Compound	Symmetry	Theory	Remark	Result
La6Al2GeS14	P3	r2SCAN	-	electric field gradient Vzz at Ge -1.78 ×10²¹ V/m²; asymmetry parameter η of the Ge EFG tensor 0.00; absolute value of the nuclear quadrupole coupling constant of germanium 8.43 MHz; highest zero-field quadrupole resonance frequency of the Ge nuclei 1.41 MHz
LaZnFeTiO6	Pc	r2SCAN+U	-	paramagnetic Curie–Weiss temperature -34 K
CaAlTaO5	C2/c	r2SCAN	-	electric field gradient Vzz at Ca 5.75 ×10²¹ V/m²; asymmetry parameter η of the Ca EFG tensor 0.33; absolute value of the nuclear quadrupole coupling constant of calcium 5.67 MHz; highest zero-field quadrupole resonance frequency of the Ca nuclei 1.20 MHz; electric field gradient Vzz at Al 0.88 ×10²¹ V/m²; asymmetry parameter η of the Al EFG tensor 0.78
Lu2O2(O2)	C2/m	r2SCAN shifted to the HSE06 gap	-	photon energy at which the direct absorption coefficient reaches 1 μm⁻¹ 6.01 eV; calculated absorption onset energy minus bandgap 0.08 eV; photon energy at which the direct absorption coefficient reaches 10 μm⁻¹ 6.49 eV; direct contribution to the absorption coefficient at 589 nm 0.00 per μm; ideal solar cell efficiency for a 0.5 μm thick absorber with direct absorption only 0.0 %
TmAuAl	Pnma	r2SCAN	-	DOS(EF) (with SOC) 0.49 per eV per atom
TlCrO4	Pnma	r2SCAN	-	average electron effective mass 3.60 m₀
BaSr2Ga2Si2	Immm	r2SCAN	-	mean Bader atomic volume of barium 27.9 Å3; mean Bader atomic volume of strontium 22.2 Å3; mean Bader atomic volume of gallium 24.7 Å3; mean Bader atomic volume of silicon 38.0 Å3
Cs3Tm11Te18	C2/m	r2SCAN+rVV10	4f levels left out	energy above the convex hull 0.0 meV per atom; density ρ 6.66 g/cm3; formation energy with SOC -1.636 eV per atom
ZrIr3B2	P6/mmm	r2SCAN	-	ΔHf -0.6 eV per atom
Al10Si2O19	Cmc21	r2SCAN shifted to the HSE06 gap	-	photon energy at which the direct absorption coefficient reaches 1 μm⁻¹ 6.36 eV; calculated absorption onset energy minus bandgap 1.03 eV; photon energy at which the direct absorption coefficient reaches 10 μm⁻¹ 7.91 eV; direct contribution to the absorption coefficient at 589 nm 0.00 per μm; ideal solar cell efficiency for a 0.5 μm thick absorber with direct absorption only 0.0 %
Cs4La3BiS8	R-3m	r2SCAN+rVV10	-	bismuth 6s band centre (filled states only, valence band top at zero) -9.38 eV; bismuth 6p occupation number per atom 2.1; sulfur 3p occupation number per atom 4.9; sulfur 3p band centre (filled states only, valence band top at zero) -1.14 eV
Ag5CrBr8	Cmmm	r2SCAN+U+rVV10	-	silver 4d occupation number per atom 9.9; silver 4d band centre (filled states only, valence band top at zero) -2.69 eV; chromium 3d occupation number per atom 4.5; chromium 3d band centre (filled states only, valence band top at zero) -3.51 eV; bromine 4p occupation number per atom 5.5; bromine 4p band centre (filled states only, valence band top at zero) -3.25 eV